Calculated properties

Crystal; Symmetry; Case; Functional; Remark; Result
HiPr-amd adsorbed on Al-terminated θ-CuAl2(001); -; HiPr-amd: N,N'-diisopropylacetamidine; rev-vdW-DF2; -; "shortest bond from adsorbate C to surface Al 2.07 Å; shortest bond from adsorbate N to surface Al 1.99 Å; longest C-C bond length within the adsorbate 1.53 Å; longest C-N bond length within the adsorbate 1.58 Å"
(2×2) phase of fcc-site O on Ir(111) at 1/4 ML coverage; -; "C atom (in CH3; bonded to 3 H, and to O of the surface) of reacted AlMe2(OiPr) (split into C4H10AlO (on Ir and O) and CH3 (on O)), adsorbed at a surface density of 0.98 × 10¹⁴ per cm²"; r2SCAN on r2SCAN+rVV10 geometries; other products may be lower; "Bader charge of C (ground state) 0.47 e; Bader charge of C (with the core hole, counting its charge) -0.60 e; adsorbate's gain of Bader electrons with the core hole (which overstates the charge transfer) 0.83"
the reaction Ta((CH3)3CNH)(NH3)* → Ta((CH3)3CNH)(NH2)* + H* on N-terminated ε-TaN(10-11); -; -; rev-vdW-DF2; the barrier may be too low, as DFT didn't follow the whole path; "N-H distance in the transition state (breaking bond) 1.38 Å; magnitude of the transition state's imaginary frequency (rigid slab) 1249 cm-1; net Bader charge on the adsorbate in the transition state 0.52 e; zero-point correction to the forward barrier -0.18 eV"
bare amorphous Al2O3; -; "surface O atom (bonded to 2 Al; 3.7 Å below the adsorbate-free surface's top heavy atom) beside reacted HF (split into F (on Al) and H (on O)), coverage 0.90 per nm²"; r2SCAN on r2SCAN+rVV10 geometries; "one small patch, and a learned potential made the glass; other products may be lower"; "Bader charge of O (ground state) -1.63 e; Bader charge of O (with the core hole, counting its charge) -0.90 e"
reaction RhCp(CO)2* → Rh(cyclo[CCHCHCHCH])(CO)2* + H* on Rh(111) precovered with 1.3 (Cp) per nm²; -; A = 1.57 nm²; rev-vdW-DF2; "this method missed its lab check on clean surfaces' barriers; it may split as it lands; the barrier may be too high, as the path starts above the reactants' lowest state"; activation barrier from the adsorbed reactant 0.64 eV
the gas-phase dissociative electron attachment e⁻ + GaCl2(NEt2) → GaCl2 + NEt2⁻; -; -; r2SCAN-D4//ωB97X-D3(BJ); not checked against measurements; thermochemical threshold energy at 0 K 2.27 eV
unsaturated bond on a Ga atom bonded to three N atoms, close to the interface of Al2SiO5 on GaN(0001); -; 0.9 Å into the GaN from interface 1, the Ga face, (0001), of GaN against Al2SiO5, total charge 0, reaction: Ga• + HF → Ga-F + H; r2SCAN + harmonic transition-state theory; "one path at one site in one model; only H's modes are counted, with one too many at the saddle; no tunnelling; not checked against measurements"; "kinetic isotope effect on the reverse rate, hydrogen over deuterium (at 125 °C) 0.7; kinetic isotope effect on the reverse rate, hydrogen over deuterium (at 400 °C) 0.9"
In-Zn-O in the amorphous phase (In:Zn at. ratio 5:1); -; "O atom (bonded to 3 In; 3.71 Å from the defect) at an O vacancy (charge +2; the missing O was bonded to 3 In and 1 Zn; nearest metals Zn at 2.5 Å, In at 2.6 Å, In at 2.7 Å, In at 2.7 Å and In at 3.0 Å)"; DFT (r2SCAN); "such values missed their lab check; a learned potential made the glass"; "quadrupole coupling C_Q of ¹⁷O 6.17 MHz; field-gradient asymmetry η 0.52"
wurtzite-type Al0.67Sc0.33N substituted with calcium on 6.25% of the cation sites and compensating nitrogen vacancies on 2.08% of the nitrogen sites; -; zero stress, single Al29Sc16Ca3N47 SQS, homogeneous polarization switching via the nonpolar h-BN-like phase; DFT (r2SCAN); "the same calculation in r2SCAN+rVV10 missed its lab check; real films switch at far lower fields"; "intrinsic coercive field from the path's steepest slope (forward) 14.6 MV/cm; intrinsic coercive field from the path's steepest slope (backward) 10.5 MV/cm"
CH3NCH2 adsorbed on the Ni(111) surface; -; -; r2SCAN+rVV10//rev-vdW-DF2; the same calculation in rev-vdW-DF2 missed its lab check on binding energies; "harmonic free energy of adsorption at 10 Pa (200 °C) -0.19 eV; harmonic free energy of adsorption at 10 Pa (300 °C) 0.08 eV; harmonic free energy of adsorption at 10 Pa (400 °C) 0.35 eV"
bixbyite In2O3; -; In vacancy adjacent to a F atom occupying an O lattice site, charge -1, spin 1/2, on the In site with 6 O at a mean 2.19 Å, about C1 symmetry, nucleus: O with 4 In at 2.17 to 2.26 Å, 2.66 Å from the atom with the most spin; hybrid DFT (HSE06); this charge is never the stable one; "isotropic ¹⁷O hyperfine coupling a -11.8 MHz; axial ¹⁷O hyperfine coupling b (A∥ = a + 2b) -11.1 MHz; quadrupole coupling eQVzz/h of ¹⁷O -0.99 MHz; field-gradient asymmetry η 0.82; net spin on the atom (in its Voronoi cell) 0.060 electrons; net s spin on the atom (in its PAW sphere) 0.002 electrons"
β-Si3N4(0001) with 6.0 OH and 6.0 NH per nm², carrying the product of O-H* + Ru(EtCp)2 → O-Ru(EtCp)* + EtCpH; -; H2 adsorbed, 1.50 nm² supercell, gas pressure 10 Pa; transition-state theory on r2SCAN+rVV10; "not checked against measurements; includes a rearrangement of the surface; the slab has a lower form"; log10 of the equilibrium fractional coverage by the intact molecule, ignoring reactions (250 °C) -6.5
individual Cl atom on the (111) surface of Ag; -; -; transition-state theory on PBEsol with r2SCAN+rVV10's prefactor; "the same calculation in r2SCAN+rVV10 missed its lab check on barriers; only a scale, as the barrier is under 3 kT"; "rate per path of hopping in the easiest direction (100 °C) 1.5e+11 s⁻¹; rate per path of hopping in the easiest direction (250 °C) 3.1e+11 s⁻¹; rate per path of hopping in the easiest direction (400 °C) 4.7e+11 s⁻¹"
gas-phase dissociative ionization e⁻ + MgCp(NCO) → MgCp⁺ + NCO + 2 e⁻; -; -; ωB97M-V//ωB97X-D3(BJ); not checked against measurements; thermochemical threshold energy at 0 K 11.36 eV
SiH4 adsorbed on CH3-terminated Si(111), with one CH3 on each top Si atom; -; non-dissociative adsorption, θ = 0.87 nm⁻²; r2SCAN+rVV10; -; "deformation energy of the surface 0.00 eV; deformation energy of the adsorbate 0.00 eV; interaction energy of the deformed adsorbate and surface -0.15 eV; nonlocal dispersion term of the adsorption energy -0.10 eV; zero-point energy change on adsorption 0.02 eV; highest harmonic wavenumber of the adsorbate 2239 cm-1"
SiH4 on unpassivated IrO2(110); -; non-dissociative adsorption, θ = 0.83 nm⁻²; RPBE; "the same calculation in r2SCAN+rVV10 missed its lab check; the thin slab distorts; at best metastable, as a reacted form is lower in r2SCAN+rVV10"; adsorption energy (negative if bound) -0.72 eV
boron-doped wurtzite AlN (16.7% of cation sites); -; (0001) growth plane, -3% biaxial strain, disorder represented by a single quasi-random Al40B8N48 supercell; DFT (PBEsol); not checked against measurements; "lattice constant a 2.934 Å; lattice constant c 4.938 Å"
Rh adatom on a free-standing 1H-MoSe2 monolayer with a V_Se2 column vacancy (top and bottom Se of the same column missing); -; -; HSE06+rVV10 on r2SCAN+rVV10 geometries; the same calculation in r2SCAN+rVV10 missed its lab check; "binding energy (at its deepest site, against the free atom, positive if bound) 4.38 eV; energy relative to an adatom on the pristine sheet (at its deepest site) -1.96 eV"
a-InGaZnO (In:Ga:Zn = 2:1:1); -; "O atom (neighbours Ga at 1.87 Å (which has 5 O), In at 2.09 Å (4 O), In at 2.19 Å (5 O); 1.52 Å from the defect) at an O vacancy (charge +2; the missing O was bonded to 2 In, 1 Ga and 1 Zn; nearest metals In at 2.1 Å, Zn at 2.4 Å, Ga at 2.4 Å, In at 2.7 Å and In at 3.5 Å), smeared by 1 eV, energy axis anchored to the peak position measured for ZnO"; r2SCAN with half a core hole; "such values missed their lab check; a learned potential made the glass; the structure isn't a minimum in HSE06"; peak energy of the O K-edge absorption (5th of 5 peaks) 547.4 eV
isolated Mo adatom on Ru(0001) with 25% Mg in the top layer; -; -; DFT (PBEsol); "not checked against measurements; the added element's arrangement is assumed"; "hopping diffusion barrier in the easiest direction 2.450 eV; barrier for exchange with a surface atom 2.692 eV"
Si-terminated fluorite NiSi2(111) under a thin melt-quenched Ta layer; -; layer of 26 atoms per nm², mean of 2 samples, cut with its top layer 0.78 Å above the next (Ni) layer, 151 Å² surface cell; PBEsol + Boltzmann transport; "the same calculation in r2SCAN missed its lab check on pure metals; a learned potential made the layer; so thin a layer can crystallize, which makes the result depend on the cell"; "diffuseness 1 - p of electron scattering (share of drift momentum lost, 0 if specular) 0.776; added resistivity times thickness per surface of a thick film 21.98 μΩ cm nm"
In-Ga-O in the amorphous phase (In:Ga at. ratio 1:1); -; "Ga atom (bonded to 6 O; to 5 O without the defect; 2.96 Å from the defect) at interstitial H (charge +1; as a hydroxyl; nearest metals In at 2.6 Å, Ga at 2.8 Å, In at 2.8 Å, Ga at 3.0 Å and Ga at 3.0 Å)"; LAK on r2SCAN geometries; "such values missed their lab check; a learned potential made the glass"; quadrupole coupling C_Q of ⁷¹Ga -7.1 MHz
H-saturated Ge(100)-2×1 (two H per dimer, one on each Ge); -; band of the antisymmetric C-H stretch of CH3 bonded to N (6 modes per cell) at the reacting site after the step Ge-H* + Hf(NEtMe)4 → Ge-Hf(NEtMe)3* + HNEtMe, simulation cell of 1.3 nm²; r2SCAN+rVV10; "not checked against measurements; this method's intensities are noisy on Si and Ge, and weak ones by twofold or more; the product may have lower forms"; infrared intensity (per cell, field normal to the surface) 27 km/mol
RuSi; Pm-3m; Ru vacancy; RPBE + transition-state theory with r2SCAN vibrations; the same calculation in r2SCAN missed its lab check on diffusion in compounds; log10 of the defect's own diffusion coefficient in cm²/s at 300 °C -30.1
a-InGaZnO (In:Ga:Zn = 5:1:3); -; O atom (bonded to 2 In and 1 Ga at 1.93 to 2.22 Å), pristine, quenched model 3; LAK on r2SCAN geometries; "such values missed their lab check; a learned potential made the glass"; quadrupole coupling C_Q of ¹⁷O -3.25 MHz
ordered In0.125Al0.875N; Cm; Ta atom occupying an Al lattice site, chemically ordered alloy, 4b site, 4 N neighbors, mean bond length 1.90 Å; DD-RSH-CAM; -; "highest stable charge 2 e; lowest stable charge 0.00 e"
InGaZnO4 in the amorphous state; -; "In atom (neighbours O at 2.15, 2.16, 2.25, 2.34 and 2.42 Å; H at 1.79 Å; nearest metal Zn at 3.06 Å; 1.79 Å from the defect) at an O vacancy holding one H (charge -1; as H on metal; the missing O was bonded to 1 In, 1 Ga and 1 Zn; nearest metals In at 1.8 Å, Zn at 1.9 Å, Ga at 2.1 Å, In at 2.7 Å and In at 3.5 Å)"; LAK on r2SCAN geometries; "such values missed their lab check, which had only other elements; a learned potential made the glass; it may ionize in a larger cell; metals trap two of the electrons, and in HSE06 such forms are almost never as stable as charge +1"; "quadrupole coupling C_Q of ¹¹⁵In -223 MHz; field-gradient asymmetry η 0.52"
OsAl; Pm-3m; interstitial N diffusion; DFT (r2SCAN); not checked against measurements; "migration barrier for diffusion in three dimensions (without zero-point energy) 1.91 eV; migration barrier for diffusion in three dimensions (with zero-point energy) 1.89 eV"
the aqueous cleavage of the Si-N bond of Si(OH)3-N(SiH3)2 (a cluster model of silicon nitride) by water; -; 3 further explicit waters, in pure water, associative path; ωB97M-V/SMD//B3LYP-D4; this method missed its lab check; electronic energy of the product complex relative to the separated reactants -65.7 kJ/mol
rutile cell of 8 TiO2 formula units with 4 Ti replaced with Ga and 2 O atoms removed; -; lowest-energy config. found, stress = 0, SG P1, ideal rutile axes, a ≤ b; PBEsol on r2SCAN+rVV10 geometries; "this method missed its lab check; the rutile cell is probably only metastable"; "optical permittivity along a 5.10; optical permittivity along b 5.17; optical permittivity along c 5.78"
an isolated pair of neutral Be and Cu atoms; -; lowest electronic state found, relative to the separate atoms; scalar-relativistic ωB97M-V; not checked against measurements; "interaction energy (0.1 Å apart) 8267.2 eV; interaction energy (0.125 Å apart) 5765.3 eV; interaction energy (0.15 Å apart) 4201.2 eV; interaction energy (0.2 Å apart) 2402.9 eV; interaction energy (0.25 Å apart) 1472.5 eV; interaction energy (0.3 Å apart) 957.4 eV"
polar orthorhombic Hf0.5Zr0.5O2 (space group 29) with cation-site Fe at 18.8% and compensating O vacancies on 4.69% of the O sublattice; -; σ = 0, Hf13Zr13Fe6O61 SQS (one configuration), lowest path found for P reversal of 32 f.u., no constraint on the path; DFT (r2SCAN); "not checked against measurements; the path passes a structure below both polar states; the saddle is unconfirmed"; switching barrier 21.2 meV per formula unit